Calculated properties

formula, symmetry, case, functional, remark, result
(110) Ta₈Co surface, No. 139, 13.5 Å film, r2SCAN+rVV10, -, work function 4.95 eV
MgAu4Zn2Al, R-3m, "Pb substituting for Al, 1 in 4", r2SCAN+rVV10, -, substitution energy 1.66 eV
SrNi₂Ge, No. 194, "Cu at the Ni position (Cu_Ni), 1 in 16", PBEsol, -, substitution energy 0.27 eV
half-Heusler HfRhAs, -, -, r2SCAN0, -, computed band gap 1.98 eV
(112̄0) BaPdAs surface, No. 187, 10.8 Å film, PBEsol, -, density of states within about 0.2 eV of the Fermi level 0.771 states/eV per atom
CsIBr2, R-3m, "(10-10) surface, 3.7 Å film", PBEsol, doubtful: a label or description may not fit the structure that was computed, surface energy 0.08 J/m2
MnFe2PdNi2, P4/mmm, "(110) surface, 3.7 Å film", PBEsol, doubtful, spin polarisation near the Fermi level -48.55 %
(010) Cu₂NiO₃ surface, No. 59, 9.3 Å film, r2SCAN, not the ground state; doubtful: it includes the strain energy of another functional's geometry, surface energy 1.30 J/m2